First-principles data

Sc2FeGeC [P4/mmm]
functional: DFT (r2SCAN)
colour CIELAB (L*): 73
colour CIELAB (a*): 0.00
colour CIELAB (b*): -1
colour CIELAB (C*): 1

monoclinic C$_{10}$H$_{8}$CaCuO$_{11}$ [C2/c, monoclinic]
functional: r2SCAN+rVV10
mean Bader charge (Ca): 1.69 e
mean Bader charge (Cu): 1.29 e
mean Bader charge (H): 0.50 e
mean Bader charge (C): 0.69 e
mean Bader charge (O): -1.26 e

rhombohedral Ra$_{2}$YWO$_{6}$ [R-3m, rhombohedral]
functional: r2SCAN+U
electron density of states mass: 2.0 m_e
effective density of conduction states at 300 K: 6.9e+19 per cm³
distance to the next conduction band of its spin: 0.00 eV
hole mass: 3.7 m_e
hole density of states mass: 6.2 m_e
effective density of valence states at 300 K: 3.9e+20 per cm³

tetragonal Ba$_{2}$AgZn$_{3}$Al$_{4}$ [P-4m2, tetragonal]
functional: DFT (r2SCAN)
reflectance (450 nm): 52 %
reflectance (550 nm): 55 %
reflectance (633 nm): 54 %
reflectance (650 nm): 54 %

orthorhombic Na$_{2}$GaPaS$_{5}$ [Cmc2$_{1}$, orthorhombic]
functional: r2SCAN+rVV10
mean Bader charge (Na): 0.87 e
mean Bader charge (Ga): 1.26 e
mean Bader charge (Pa): 2.33 e
mean Bader charge (S): -1.07 e

trigonal Rh$_{2}$SnS$_{3}$ [P-3m1, trigonal]
functional: DFT (r2SCAN)
reflectance (450 nm): 47 %
reflectance (550 nm): 47 %
reflectance (633 nm): 47 %
reflectance (650 nm): 46 %

trirutile zinc tantalate
functional: DFT (r2SCAN)
electron density of states mass: 5.1 m_e
effective density of conduction states at 300 K: 2.8e+20 per cm³
distance to the next conduction band: 0.00 eV
hole mass: 2.1 m_e
hole density of states mass: 2.0 m_e
effective density of valence states at 300 K: 7.2e+19 per cm³

rhombohedral Sr$_{2}$YMg$_{9}$ [R-3m, rhombohedral]
functional: DFT (r2SCAN)
formation energy: 0.0 eV/atom

tetragonal Sr$_{8}$As$_{5}$S [I-4, tetragonal]
functional: r2SCAN+rVV10
bulk modulus: 42 GPa

Li3PaU2S6 [C2/m]
functional: DFT (r2SCAN)
volume: 21 Å³/atom

orthorhombic Ag$_{4}$Au$_{3}$In [Immm, orthorhombic]
functional: DFT (r2SCAN)
electrons per atom (filled shells, In 5p): 2.4
band centre from the Fermi level (filled shells, In 5p): -4.10 eV

tetragonal NiAl$_{2}$ [I4/mcm, tetragonal]
functional: DFT (r2SCAN)
formation energy: -0.5 eV/atom